Computed values

When the band of the Ga-O stretch of O bonded to Ga and Si (one mode per cell) at the reacting site after the step O-SiH3* + H2O → O-SiH2(OH)* + H2 (earlier: SiH3(NiPr2) binds at O-H and loses NiPr2 as HNiPr2) on a-InGaZnO<sub>4</sub> (6.9 OH/nm²) (1.2 nm² per periodic cell) is calculated with r²SCAN+rVV10 (remark: one small patch, and a learned potential made the glass; the product may have lower forms), the average bond length for the stretching mode is 1.797 Å, the longitudinal Cartesian force constant between the bonded atoms is 17.3 eV/Å² and the participation of the named motion in the band is 64 %.
When a defect pair of a sulfur-on-oxygen substitution and a calcium-on-hafnium substitution in monoclinic HfO<sub>2</sub> (charge +1, spin 1/2, on the O site with 3 Hf at a mean 2.08 Å, about C1 symmetry, nucleus: Hf with 6 O at 2.02 to 2.20 Å and 1 S at 2.50 Å, 2.5 Å from the atom with the most spin) is calculated with HSE06 hybrid DFT (remark: this charge is never the stable one), the Voronoi spin population of the atom is -0.001 electrons and the d contribution to the site's PAW-sphere spin magnetisation is -0.004 electrons.